Simulation summary

Within G0W0 from HSE06 with spin-orbit coupling, SnPbCa2Sr4O2 (No. 123) (start: HSE06) is found to have a G₀W₀ margin of the topological class of 0.23 eV, an E_inv (G0W0, negative for inverted bands) of -0.23 eV and a lasting inversion energy from one-shot GW of -0.23 eV. Bi2Tl2Te (No. 166) (start: HSE06) was studied in G0W0 from HSE06 with spin-orbit coupling, where its G₀W₀ margin of the topological class equals 0.18 eV, its E_inv (G0W0, negative for inverted bands) equals -1.70 eV and its lasting inversion energy from one-shot GW equals -0.18 eV. Within G0W0 from HSE06 with spin-orbit coupling, Pt2HfMgSb2 (No. 122) (start: HSE06) is found to have a G₀W₀ margin of the topological class of 0.12 eV and an E_inv (G0W0, negative for inverted bands) of 0.12 eV. Within G0W0 from HSE06 with spin-orbit coupling, Ga6CdGeAs8 (No. 216) (start: HSE06) is found to have a G₀W₀ margin of the topological class of 0.34 eV, an E_inv (G0W0, negative for inverted bands) of -0.42 eV and a lasting inversion energy from one-shot GW of -0.34 eV. Within G0W0 from HSE06 with spin-orbit coupling, SnHgAs2 (No. 122) (start: HSE06) is found to have a G₀W₀ margin of the topological class of 0.10 eV, an E_inv (G0W0, negative for inverted bands) of -0.63 eV and a lasting inversion energy from one-shot GW of -0.10 eV. Within G0W0 from HSE06 with spin-orbit coupling, BiGaZnSe (No. 156) (start: HSE06) is found to have a G₀W₀ margin of the topological class of 0.51 eV. Bi2InCdRb (No. 11) (start: HSE06) was studied in G0W0 from HSE06 with spin-orbit coupling, where its G₀W₀ margin of the topological class equals 0.14 eV, its E_inv (G0W0, negative for inverted bands) equals -0.14 eV and its lasting inversion energy from one-shot GW equals -0.14 eV. Within G0W0 from HSE06 with spin-orbit coupling, InGeSb (No. 62) (start: HSE06) is found to have a G₀W₀ margin of the topological class of 0.48 eV, an E_inv (G0W0, negative for inverted bands) of -0.48 eV and a lasting inversion energy from one-shot GW of -0.48 eV. Hg3AgLi5Sb4 (No. 215) (start: HSE06) was studied in G0W0 from HSE06 with spin-orbit coupling, where its G₀W₀ margin of the topological class equals 0.75 eV, its E_inv (G0W0, negative for inverted bands) equals -0.75 eV and its lasting inversion energy from one-shot GW equals -0.75 eV. Within G0W0 from HSE06 with spin-orbit coupling, HgNaKGe (No. 11) (start: HSE06) is found to have a G₀W₀ margin of the topological class of 0.43 eV, an E_inv (G0W0, negative for inverted bands) of 0.43 eV and a lasting inversion energy from one-shot GW of 0.43 eV. SrGa4Bi2Sb2 (P-3m1) (start: HSE06) was studied in G0W0 from HSE06 with spin-orbit coupling, where its G₀W₀ margin of the topological class equals 0.02 eV, its E_inv (G0W0, negative for inverted bands) equals -0.56 eV and its lasting inversion energy from one-shot GW equals 0.00 eV. Bi2CdHgLi2 (No. 11) (start: HSE06) was studied in G0W0 from HSE06 with spin-orbit coupling, where its G₀W₀ margin of the topological class equals 0.20 eV, its E_inv (G0W0, negative for inverted bands) equals -0.64 eV and its lasting inversion energy from one-shot GW equals -0.20 eV. Within G0W0 from HSE06 with spin-orbit coupling, zinc tin antimonide (No. 160) (start: HSE06) is found to have a G₀W₀ margin of the topological class of 0.25 eV. In3HgLiSb4 (No. 215) (start: HSE06) was studied in G0W0 from HSE06 with spin-orbit coupling, where its G₀W₀ margin of the topological class equals 0.23 eV, its E_inv (G0W0, negative for inverted bands) equals -0.23 eV and its lasting inversion energy from one-shot GW equals -0.23 eV. Sb4Te2S (R-3m) (start: HSE06) was studied in G0W0 from HSE06 with spin-orbit coupling, where its G₀W₀ margin of the topological class equals 0.86 eV and its E_inv (G0W0, negative for inverted bands) equals -0.86 eV. GeSb4Te4 (No. 164) (start: HSE06) was studied in G0W0 from HSE06 with spin-orbit coupling, where its G₀W₀ margin of the topological class equals 0.47 eV and its E_inv (G0W0, negative for inverted bands) equals -0.47 eV. hexagonal GST-225 (start: HSE06) was studied in G0W0 from HSE06 with spin-orbit coupling, where its G₀W₀ margin of the topological class equals 0.35 eV and its E_inv (G0W0, negative for inverted bands) equals 0.35 eV. Within G0W0's levels and their symmetry (from r2SCAN, with HSE06's spin-orbit coupling), HfRu2Ge (No. 225) (start: r²SCAN) is found to have a G₀W₀ margin of the topological class of 0.28 eV and an E_inv (G0W0, negative for inverted bands) of 0.28 eV. CaMgPb (P4/nmm) (start: HSE06) was studied in G0W0 from HSE06 with spin-orbit coupling, where its G₀W₀ margin of the topological class equals 0.07 eV, its E_inv (G0W0, negative for inverted bands) equals 0.07 eV and its lasting inversion energy from one-shot GW equals 0.07 eV. barium digermanide (No. 164) (start: HSE06) was studied in G0W0 from HSE06 with spin-orbit coupling, where its G₀W₀ margin of the topological class equals 0.40 eV, its E_inv (G0W0, negative for inverted bands) equals -2.04 eV and its lasting inversion energy from one-shot GW equals -0.40 eV. GaAuHf (No. 62) (start: HSE06) was studied in G0W0 from HSE06 with spin-orbit coupling, where its G₀W₀ margin of the topological class equals 1.35 eV, its E_inv (G0W0, negative for inverted bands) equals -1.35 eV and its lasting inversion energy from one-shot GW equals -1.35 eV. CdMgSb2 (No. 131) (start: HSE06) was studied in G0W0 from HSE06 with spin-orbit coupling, where its G₀W₀ margin of the topological class equals 0.48 eV, its E_inv (G0W0, negative for inverted bands) equals -0.77 eV and its lasting inversion energy from one-shot GW equals -0.48 eV. Within G0W0 from HSE06 with spin-orbit coupling, Bi3In4Sb (No. 121) is found to have a G₀W₀ margin of the topological class of 0.00 eV. Within G0W0 from HSE06 with spin-orbit coupling, Sb4Te3 (No. 166) (start: HSE06) is found to have a G₀W₀ margin of the topological class of 0.75 eV, an E_inv (G0W0, negative for inverted bands) of -0.75 eV and a lasting inversion energy from one-shot GW of -0.75 eV.